Simulation summary

initially clean amorphous InGaZnO4 in which O is replaced by 2 F, 0.9 per square nanometre, recoil ejection of InF from the surface, kick along the outward normal to the group InF as a whole with ligands that it shared with its neighbours, which has 3 In-O and 1 F-Ga bonds to the surface and whose In lies 1.10 Å below the highest atom, 1.16 nm² cell at 0 K
functional: DFT (r2SCAN)
remark: a learned potential made the glass
mean length of its In-O bonds to the surface before the kick: 2.04 Å
d(F–Ga) for the bond to the surface before the kick: 1.94 Å
In-F interatomic distance within the group, before the kick: 2.12 Å
total Bader charge of the group before recoil: 1.10 e
QTAIM charge of the kicked In atom prior to the kick: 1.85 e
average net atomic charge (Bader) per Ga atom bonded to it before the recoil is applied: 1.93 e